Calculated properties

otherwise hydrogen-saturated 2×1 silicon (001) surface, band of the antisymmetric Si-H stretch of SiH3 bonded to Si (one mode per cell) at the reacting site after the step Si2H6(g) → SiH3* + SiH3* (at neighbouring atoms of two dimers in one row (bare Si and bare Ge)), 2.4 nm² cell; rev-vdW-DF2 (remark: not checked against measurements; the product may have lower forms); infrared band strength per cell for out-of-plane polarisation 15 km/mol
amorphous InGaZnO_x (In/Ga/Zn molar ratio 10/1/1), In atom (bonded to 5 O at 2.00 to 2.24 Å), defect-free, quenched sample 1; LAK on r2SCAN geometries (remark: such values missed their lab check, which had only other elements; a learned potential made the glass); nuclear quadrupole interaction constant C_Q(¹¹⁵In) 203 MHz
substitutional N at the O site in a-InGaZnO with In:Ga:Zn = 1:3:2, at an O site originally bonded to Ga at 1.84 Å, Zn at 1.98 Å, Ga at 2.01 Å, Zn at 2.16 Å; DD-PBE0 (remark: a learned potential made the glass; not checked against measurements, and a related check on crystals missed; one site in one model); ΔE$_{rxn}$ of O vacancy filling (½N$_{2}$ reference, charge 0 → -1, E$_{F}$ = E$_{C}$, negative when favored) -1.07 eV; ΔE$_{rxn}$ of O vacancy filling (½N$_{2}$ reference, charge +2 → -1, E$_{F}$ = E$_{C}$, negative when favored) -2.04 eV
cobalt disilicide, close-packed B-type step (triangular microfacet) on the (111) surface, fluorite structure, unreconstructed, terrace ending in a whole Si-Co-Si layer, one layer high, from the vicinal (553) surface with terraces 14.1 Å wide, second lowest-energy edge termination in PBEsol at midway chemical potentials, whose least coordinated atom is Si with 4 neighbours, with 1 more Si atom per period than the crystal and its terraces would have; RPBE on rescaled PBEsol geometries (remark: the same calculation in r2SCAN+rVV10 missed its lab check); step-edge formation energy per repeat (Δμ at the centre of the window between the elemental limits) 1065 meV; formation energy per unit length of step edge (chemical potentials centered between the pure-element bounds) 279.6 meV/Å; ledge energy per edge period in equilibrium with a pure cobalt reservoir 1382 meV; ledge energy per edge period in equilibrium with a pure silicon reservoir 747 meV
diamond-cubic germanium, Vac$_\text{Ge}$–B$_\text{Ge}$ pair, at the measured lattice, charge 0, spin 1/2, about Cs symmetry, nucleus: Ge with 4 Ge at 2.45 to 2.46 Å, 6.26 Å from the atom with the most spin, mean of 2 alike; HSE06 hybrid DFT (remark: sensitive to the k-mesh; rough, as it's sensitive to the k-mesh; the isotropic part lacks core polarization); isotropic component of the germanium-73 hyperfine tensor -7.90 MHz; anisotropic ⁷³Ge hyperfine coupling constant b (A∥ = a + 2b) -0.97 MHz
hexagonal germanium dioxide, Ga$_\text{Ge}$; HSE06 hybrid DFT (remark: not checked against measurements); highest stable charge state 3 e; lowest value of q among the stable charge states -1 e
amorphous InGaZnO_x (In/Ga/Zn molar ratio 1/1/2), O atom (neighbours Ga at 1.85 Å (which has 4 O), In at 2.08 Å (5 O), In at 2.19 Å (4 O); 3.57 Å from the defect) at an O vacancy (charge 0; the missing O was bonded to 1 In, 1 Ga and 2 Zn; nearest metals Zn at 1.6 Å, In at 1.9 Å, Zn at 2.3 Å, Ga at 2.5 Å and Zn at 3.2 Å); r2SCAN ΔSCF (remark: not checked against measurements; a learned potential made the glass; it may ionize in a larger cell; includes a lasting rearrangement of the glass); O 1s BE shift vs. mean O BE of the defect-free film -0.23 eV
gas-phase reaction [Ag(iPr-fmd)]2 → 2 Ag(iPr-fmd), iPr-fmd: N,N'-diisopropylformamidinato; PBE0-D3(BJ) (remark: not checked against measurements); enthalpy change of dissociation at 298 K 355.1 kJ mol⁻¹; ΔrS(298 K, 1 bar) 226 J/(mol K)